C substitution for Si at the Si-terminated NiSi2(111) ∥ Ti-terminated TiN(111) CSL interface, one solute per 0.88 nm² of interface, lattice-matched at 7:12 surface cells with a 10.9° twist, mismatch strain of -2.8% and -2.8% taken up by TiN
functional: r2SCAN meta-GGA
remark: not checked against measurements; an idealized interface, with no sites tried inside the TiN; the conductor would break within itself first
free-surface segregation energy from its most stable form, off the lattice sites beside an empty Si site, in bulk NiSi2 (negative if bound) (solute on the TiN fracture surface): -2.74 eV